PET-OMat-S (machine-learned potential) run on Pd1 Pt1 Rh1 Zr1 (space group Pmmm) finished: shear modulus (Hill average) = 96.79 GPa, Young's modulus (Hill average) = 249.2 GPa, Poisson's ratio (Hill average) = 0.287, longitudinal speed of sound in a polycrystal = 5.034 km/s, transverse speed of sound in a polycrystal = 2.751 km/s, elastic Debye temperature = 361.8 K
mBEEF run on ordered Sr₀.₇₅Ba₀.₂₅S (space group Pm-3m) finished: volume = 29.5 Å³ per atom
PET-OMAD-S (machine-learned potential) run on InBPAs (space group P3m1) finished: elastic constant C44 = 37.44 GPa, Poisson's ratio (Hill average) = 0.266, Vickers hardness (empirical estimate) = 6.511 GPa, longitudinal speed of sound in a polycrystal = 5.180 km/s, transverse speed of sound in a polycrystal = 2.924 km/s, elastic Debye temperature = 362.5 K
PET-MAD-S 1.6 (machine-learned potential) run on Sn2PbSi (space group P3m1), at 4.5 GPa finished: lowest optical phonon at the zone centre (negative if imaginary) = 14.23 cm⁻¹